Calculated properties

compound	symmetry	case	functional	remark	result
theta-Al2O3	C2/m, No. 12	Si_Al-Ga_Al, charge 0, spin 1/2, on the Al site with 4 O at a mean 1.77 Å and the Al site with 4 O at a mean 1.77 Å, about C1 symmetry, nucleus: Si with 4 O at 1.66 to 1.72 Å, part of the defect and with the most spin	DD-PBE0 on HSE06 geometries	this charge is never the stable one; the isotropic part lacks core polarization	Fermi-contact hyperfine coupling a for silicon-29 -344 MHz; anisotropic ²⁹Si hyperfine constant b (A∥ = a + 2b) -24.5 MHz
Ga1 N1	-	Zn_Ga-Zn_Ga, charge -1, spin 1/2, about Cs symmetry, nucleus: N with 3 Ga at 1.92 to 1.93 Å and 1 Zn at 2.02 Å, 3.21 Å from the atom with the most spin, mean of 2 alike	DD-PBE0 on HSE06 geometries	-	isotropic part of the nitrogen-14 hyperfine tensor 8.32 MHz; axial part b of the ¹⁴N hyperfine interaction (A∥ = a_iso + 2b) 5.46 MHz; spin density integrated over the atom's Voronoi cell 0.105 electrons
amorphous Ga-Zn oxide (Ga:Zn = 2:1)	-	O atom (of a hydroxyl; neighbours Zn at 1.93 Å (which has 4 O), Ga at 1.94 Å (6 O); H at 0.973 Å; 0.97 Å from the defect) at interstitial H (charge -1; as a hydroxyl; nearest metals Zn at 2.3 Å, Ga at 2.4 Å, Zn at 2.9 Å, Ga at 2.9 Å and Ga at 3.1 Å)	r²SCAN	such values missed their lab check; a learned potential made the glass; metals trap two of the electrons; includes a lasting rearrangement of the glass; the sign means little, as η is near 1	¹⁷O C_Q 6.11 MHz; electric-field-gradient (EFG) asymmetry η 0.97
CH3OH(a) → CH3O(a) + H(a) on the Rh(111) surface with a preadsorbed fluorine density of 11.9 atoms/nm²	-	1.01 nm² cell	r2SCAN+rVV10//rev-vdW-DF2	the same calculation in rev-vdW-DF2 missed its lab check on clean surfaces' barriers; the slab's lower magnetic state isn't used	forward activation barrier from the adsorbed reactant 2.22 eV; activation barrier for the back reaction starting from separately adsorbed products 0.76 eV; apparent activation barrier, referenced to the gas-phase reactant 0.59 eV; transition-state energy relative to that on the clean surface, both referenced to the gas phase 0.56 eV
single In vacancy near where Al2O3 meets the As-terminated (001) face of In0.5Ga0.5As	-	8.4 Å into the In0.5Ga0.5As from interface 2, the lower As-terminated (001) face of In0.5Ga0.5As against Al2O3, at a site bonded to 4 As	HISS	one site in one model; a metastable level in HSE06; the defect moves or rebonds away from this site; not converged with the cell's size; the same calculation in HSE06 missed its lab check	trap energy E_T − E_V for the +2/+1 transition, with respect to the In0.5Ga0.5As valence band 0.05 eV
gaseous HfCl4(NHMe2)	-	name: tetrachloro(dimethylamine)hafnium	binary-encounter-Bethe (BEB) theory on G0W0 levels//ωB97X-D3(BJ)	not checked against measurements	Maxwellian electron-impact ionization rate coefficient at T_e = 2 eV 4.6e-16 m³/s; Maxwellian electron-impact ionization rate coefficient at T_e = 3 eV 4.6e-15 m³/s; Maxwellian electron-impact ionization rate coefficient at T_e = 5 eV 3.3e-14 m³/s; Maxwellian electron-impact ionization rate coefficient at T_e = 10 eV 1.8e-13 m³/s
the Si vacancy on Si-terminated ThSi2-type LaSi2(101)	-	ideal cut	RPBE + transition-state theory with r2SCAN vibrations	the same calculation in r2SCAN missed its lab check on pure metals' adatoms; its lowest form is 2 × Si vacancy plus Si adatom; a lower path may exist; a lower form of the defect may exist; may not be converged with the cell's size; another, rearranged cut of this plane is lower; this ideal face wouldn't be stable in equilibrium	log10 of the defect diffusion coefficient in cm²/s at 300 °C perpendicular to [010] -19.1
Ge(100)-(2×1), with one Cl on each dimer atom, after replacing 3.1 Cl per nm² by F	-	removal of one surface atom as GeF2(g), 1.28 nm² cell	HSE06//r2SCAN+rVV10	not checked against measurements; an upper bound	lowest removal energy found among the sites, with any ligands supplied by the surface 3.06 eV
monoclinic ZrO2	-	Cr_Zr defect, charge +1, spin 1/2, about C1 symmetry, nucleus: Zr with 7 O at 2.03 to 2.30 Å, 3.13 Å from the atom with the most spin	DD-PBE0 on HSE06 geometries	hardly checked against measurements for such a metal; the isotropic part lacks core polarization	⁹¹Zr dipolar hyperfine term T (A∥ = a_iso + 2T) -2.04 MHz
second transition state in the aqueous cleavage of the Ta-N bond of TaO(OH)2-NHTaO(OH)2 (a cluster model of the oxidised surface of a nitride of Ta) by HO2⁻ (keeping its O-O bond)	-	3 further explicit waters, etchant at 1 mol/L, a path on which the metal first binds the new group; at this point: H transfer	ωB97M-V/SMD//B3LYP-D4	-	Ta-N Wiberg bond order (bond to the leaving group) 0.45; intrinsic atomic orbital (IAO) charge on the Ta center 1.87 e; partial charge on the leaving nitrogen from intrinsic atomic orbital analysis -0.97 e
ZrSiO4	I41/amd	P on Si's site next to a vacancy of O, charge 0, spin 1/2, about Cs symmetry, nucleus: O with 1 Si at 1.63 Å and 2 Zr at 2.16 to 2.19 Å, 2.16 Å from the atom with the most spin	HSE06	-	principal component of A(¹⁷O) with the smallest absolute value 4.88 MHz; ¹⁷O principal hyperfine coupling constant (middle by magnitude) 8.63 MHz; principal component of A(¹⁷O) with the largest absolute value 10.4 MHz; core correction A_1c to the ¹⁷O Fermi-contact hyperfine coupling -1.33 MHz
Ga1 In1 O4 Zn1	P2/m, No. 10	F_i-Li_Zn, Ga and Zn ordered in rows, charge -1, spin 1/2, about C1 symmetry, nucleus: Li with 1 F at 1.80 Å and 3 O at 1.96 to 2.00 Å, part of the defect, 2.68 Å from the atom with the most spin	HSE06	-	⁷Li Fermi contact coupling A_iso -0.80 MHz; lithium-7 axial hyperfine parameter (A∥ − a_iso)/2 1.23 MHz; ⁷Li quadrupole coupling constant (QCC) -0.20 MHz; EFG asymmetry (V_xx − V_yy)/V_zz 0.39; spin density integrated over the atom's Voronoi cell -0.001 electrons
amorphous Si2N2O with 1.7 NH2, 3.4 OH and 3.4 NH per nm²	-	C atom (bonded to 3 H and C) of intact adsorbed MeCHO, coverage 0.85 per nm²	r2SCAN+rVV10	one small patch, and a learned potential made the glass; the surface is metastable, as it has a lower form; at best metastable, as a reacted form is lower	interatomic distance between bonded C and H atoms 1.09 Å; bond distance R(C–C) 1.51 Å; height above the topmost non-hydrogen atom of the adsorbate-free surface 0.9 Å
amorphous Ga-Zn mixed oxide with a molar Ga-to-Zn ratio of 1:2	-	Zn atom (neighbours O at 1.87, 1.96, 2.05 and 2.07 Å; nearest metal Ga at 2.89 Å; 2.5 Å from the defect) at interstitial H (charge +1; as a hydroxyl; nearest metals Zn at 2.5 Å, Zn at 2.5 Å, Zn at 2.5 Å, Zn at 2.8 Å and Zn at 2.8 Å)	HSE06 ΔSCF on r2SCAN geometries	not checked against measurements; a learned potential made the glass; without the cell's charged background, about 0.2 eV higher per unit of positive charge	Zn 2p BE shift vs. mean Zn BE of the defect-free film 0.57 eV
amorphous In-Ga-Zn oxide (In:Ga:Zn = 10:1:1)	-	O atom (bonded to 2 In and 1 Ga; 3.47 Å from the defect) at interstitial H (charge -1; as H on metal; nearest metals In at 1.8 Å, Zn at 2.7 Å, In at 2.9 Å, In at 3.3 Å and Ga at 3.3 Å)	r²SCAN	not checked against measurements; a learned potential made the glass; the structure isn't a minimum in HSE06; usually not the lowest form at this charge; without the cell's charged background, about 0.2 eV higher per unit of positive charge; with the core hole its sign may differ	initial-state ΔBE(O 1s) vs. the O mean in the defect-free film -0.10 eV; O 1s binding energy shift in the initial-state approximation, relative to the same atom without the defect -0.08 eV
amorphous In-Zn mixed oxide with a molar In-to-Zn ratio of 2:1	-	O atom (bonded to 1 In and 2 Zn at 1.90 to 2.19 Å), defect-free, quenched sample 7	HSE06 on r2SCAN geometries	such values missed their lab check; a learned potential made the glass	¹⁷O C_Q -2.23 MHz
Si	-	Bi_Si-Bi_Si, charge 0, atom: Bi with 6 Si at 2.59 to 3.16 Å and 1 Bi at 3.19 Å, part of the defect	r2SCAN ΔSCF	such values missed their lab check, which had only other elements; one k-point can split like atoms by about 0.3 eV; the frozen core may make Bi's shifts too large	Bi 4f core-level binding energy shift relative to substitutional Bi on the Si site in charge state +1 -0.92 eV; initial-state Bi 4f binding-energy shift with respect to the Bi_Si defect with charge +1 -0.70 eV; final-state contribution to the Bi 4f core-level shift relative to Bi on the Si site in charge state +1 -0.22 eV
regular Si-O bond near the interface of nitrided SiO2 on the Si(001) surface	-	0.9 Å into the amorphous SiO2 from interface 1, total charge 0, reaction: among the atoms of Si-O + HF, a step that breaks F-H and forms Si-F and O-H	RPBE + transition-state theory with a kT/h prefactor	one path at one site in one model; a more direct path may be much lower; not checked against measurements	log10 of the forward rate constant (s⁻¹) from the ZPE-corrected barrier at 125 °C -10.1; log10 of the forward rate constant (s⁻¹) from the ZPE-corrected barrier at 400 °C -0.5; decadic logarithm of the ZPVE-corrected rate constant of the reverse reaction in s⁻¹ at 125 °C 6.1; decadic logarithm of the ZPVE-corrected rate constant of the reverse reaction in s⁻¹ at 400 °C 9.1
In1 P1	-	Mg_In defect, in its lowest form at each charge	HSE06	-	relaxation volume of the defect with charge -1, electron chemical potential at the VBM -2.9 Å3; relaxation volume ΔV_rel of the -1 charge state, Fermi energy at the conduction band edge -17.1 Å3; dE_f/dε_∥ ((001) biaxial strain, tension positive, charge state -1, E_F = E_VBM) 12 meV/%; dE^f/dε under [110] uniaxial tension, charge state -1, E_F = E_V 6 meV/%
the aqueous reaction NH2OH + Ge(OH)(GeH3)3 → Ge(OH)(GeH3)2(ONH2) + GeH4	-	undissociated molecules at 1 mol/L in pure water, no explicit solvent	PBE0-D3(BJ)/SMD//B3LYP-D4	checked against only a few measurements	Gibbs free energy change for the reaction at 25 °C 8.7 kJ mol⁻¹
C on Ga's site near the interface of Al2O3 on GaN(0001)	-	3.3 Å into the GaN from interface 1, the Ga face, (0001), of GaN against Al2O3	TASK	one site in one model; the same calculation in HSE06 missed its lab check	trap energy E_T − E_V for the +1/-1 transition, with respect to the GaN valence band 2.86 eV
substitutional Si on an Ga site near the amorphous Al2O3/amorphous InGa3Zn2O8 interface	-	0.3 Å into the amorphous InGa3Zn2O8 from interface 1, at a site bonded to 4 O	r²SCAN	one site in one model; shallow levels aren't counted	stable charge state q for any E_F in the a-InGa3Zn2O8 gap 1 e
Al substituting for Ni at the coincidence interface of Si-terminated NiSi2(111) with Ta-terminated WC-type TaN(0001)	-	one solute atom per 0.88 nm², matched at 7:12 surface cells, rotated by 10.9°, TaN strained by -1% and -1%	PBEsol	the same calculation in r2SCAN missed its lab check; an idealized interface, with no sites tried inside the TaN; the conductor would break within itself first	Rice-Wang change in work of separation per solute atom, solute on the NiSi2 fracture surface (negative if embrittling) 0.52 eV
gaseous GaMe(SMe)	-	name: (methanethiolato)(methyl)gallium	G0W0@ωB97X-D3(BJ)//ωB97X-D3(BJ)	not checked against measurements	binding energy of occupied level 7, counted from the highest, with levels of like energy grouped 13.3 eV; binding energy of occupied level 8, counted from the highest, with levels of like energy grouped 13.8 eV; binding energy of occupied level 9, counted from the highest, with levels of like energy grouped 14.2 eV; binding energy of occupied level 10, counted from the highest, with levels of like energy grouped 14.9 eV; binding energy of occupied level 11, counted from the highest, with levels of like energy grouped 19.9 eV; binding energy of occupied level 12, counted from the highest, with levels of like energy grouped 22.2 eV